Calculated properties

| compound | space group | case | theory | remark | hafnium-177 hyperfine interaction tensor eigenvalue closest to zero [MHz] | ¹⁷⁷Hf HFC principal value A_ii (second largest in magnitude) [MHz] | hafnium-177 hyperfine interaction tensor eigenvalue farthest from zero [MHz] |
|---|---|---|---|---|---|---|---|
| monoclinic hafnium oxide | - | Bi_Hf, charge 0, spin 1/2, about C1 symmetry, nucleus: Hf with 7 O at 2.03 to 2.24 Å, 3.93 Å from the atom with the most spin | HSE06 hybrid DFT | this charge is never the stable one; the isotropic part lacks core polarization | 4.01 | 4.25 | 7.55 |
| ordered Hf0.5Zr0.5O2 | Pc | (La_Zr–H_i) defect complex, polar orthorhombic phase, Hf and Zr in alternate (001) planes, charge +1, spin 1/2, about C1 symmetry, nucleus: Hf with 7 O at 2.02 to 2.34 Å, 2.08 Å from the atom with the most spin | HSE06 hybrid DFT | a lower, rearranged state exists; the isotropic part lacks core polarization | -23.1 | -24.0 | -26.5 |